1. bare TiC(100), ordered monolayer of the amine C8H19N (R-NH2 → RNH2*, R = octyl), 3.57 molecules per nm², 1 per cell: BEEF-vdW on rev-vdW-DF2 geometries (remark: not checked against measurements) monolayer formation energy per molecule from the uncoated substrate and the vapor (negative values favorable) -0.96 eV, work function of the bare surface 4.65 eV
2. clean Mo(110), ordered monolayer of the alcohol C4H10O (R-OH → RO* + ½ H2, R = butyl), packing density 4.77 molecules/nm², 1 per supercell: optB88-vdW on rev-vdW-DF2 geometries (remark: not checked against measurements) monolayer formation energy per molecule from the uncoated substrate and the vapor (negative values favorable) -2.04 eV
3. bare (101̄0)-oriented GaN surface, ordered monolayer of the amine C10H6F17N (R-NH2 → RNH2*, R = 1H,1H,2H,2H-perfluorodecyl), packing density 2.43 molecules/nm², 2 per supercell: r2SCAN+rVV10 on rev-vdW-DF2 geometries (remark: not checked against measurements; protons moved, so the layer isn't quite the equation's product) monolayer formation energy per molecule from the uncoated substrate and the vapor (negative values favorable) -3.14 eV
4. bare Al(111), ordered monolayer of the carboxylic acid C8H8O2 (R-COOH → RCOO* + ½ H2, R = benzyl), 3.63 molecules per nm², 1 per cell: optB88-vdW on rev-vdW-DF2 geometries (remark: not checked against measurements; a thicker slab binds a little more weakly) monolayer formation energy per molecule from the uncoated substrate and the vapor (negative values favorable) -2.61 eV
5. bare AlN(10-10), ordered monolayer of the carboxylic acid C13H10O2 (R-COOH → RCOO* + H*, R = biphenyl-4-yl, H* on a surface anion), 4.32 molecules per nm², 2 per cell: optB88-vdW on rev-vdW-DF2 geometries (remark: not checked against measurements) monolayer formation energy per molecule from the uncoated substrate and the vapor (negative values favorable) -5.12 eV
6. clean Ni(111), ordered monolayer of the carboxylic acid C13H23F3O2 (R-COOH → RCOO* + ½ H2, R = 12,12,12-trifluorododecyl), packing density 3.21 molecules/nm², 1 per supercell: optB88-vdW on rev-vdW-DF2 geometries (remark: not checked against measurements) monolayer formation energy per molecule from the uncoated substrate and the vapor (negative values favorable) -2.30 eV
7. bare (110)-oriented RuAl surface, ordered monolayer of the thiol C7H8S (R-SH → RS* + ½ H2, R = benzyl), packing density 3.19 molecules/nm², 2 per supercell: rev-vdW-DF2 (remark: not checked against measurements; r2SCAN+rVV10's magnetism here may be an artefact; a ring has leant over, and binds through its carbons) monolayer formation energy per molecule from the uncoated substrate and the vapor (negative values favorable) -2.83 eV, area-normalized reaction energy with respect to the uncoated substrate and the vapor (negative values favorable) -9.0 eV/nm²
8. bare (010) facet of the β polymorph of Ga₂O₃, ordered monolayer of the sulfonic acid C18H38O3S (R-SO3H → RSO3* + H*, R = octadecyl, H* on a surface anion), packing density 2.91 molecules/nm², 2 per supercell: rev-vdW-DF2 (remark: not checked against measurements; the uncoated surface has a lower, rebuilt form) monolayer formation energy per molecule from the uncoated substrate and the vapor (negative values favorable) -4.28 eV, area-normalized reaction energy with respect to the uncoated substrate and the vapor (negative values favorable) -12.4 eV/nm²
9. bare anatase TiO2(101), ordered monolayer of the thiol C6H5F9S (R-SH → RS* + H*, R = 1H,1H,2H,2H-perfluorohexyl, H* on a surface anion), 2.07 molecules per nm², 2 per cell: optB88-vdW on rev-vdW-DF2 geometries (remark: not checked against measurements; protons moved, so the layer isn't quite the equation's product) monolayer formation energy per molecule from the uncoated substrate and the vapor (negative values favorable) -1.60 eV
10. clean rutile SnO₂(110), ordered monolayer of the alcohol C4H10O (R-OH → RO* + H*, R = butyl, H* on a surface anion), packing density 3.11 molecules/nm², 2 per supercell: r2SCAN+rVV10 on rev-vdW-DF2 geometries (remark: not checked against measurements; sensitive to the slab's thickness) monolayer formation energy per molecule from the uncoated substrate and the vapor (negative values favorable) -2.18 eV
11. bare tetragonal SrTiO3(001), SrO-ended, ordered monolayer of the alcohol C8H18O (R-OH → RO* + H*, R = octyl, H* on a surface anion), 3.3 molecules per nm², 1 per cell: rev-vdW-DF2 (remark: not checked against measurements) monolayer formation energy per molecule from the uncoated substrate and the vapor (negative values favorable) -1.85 eV, area-normalized reaction energy with respect to the uncoated substrate and the vapor (negative values favorable) -6.1 eV/nm²
12. bare (110)-oriented NiAl surface, ordered monolayer of the sulfonic acid C4H10O3S (R-SO3H → RSO3* + ½ H2, R = butyl), packing density 3.46 molecules/nm², 2 per supercell: r2SCAN+rVV10 on rev-vdW-DF2 geometries (remark: not checked against measurements) monolayer formation energy per molecule from the uncoated substrate and the vapor (negative values favorable) -2.15 eV, work function of the bare surface 4.88 eV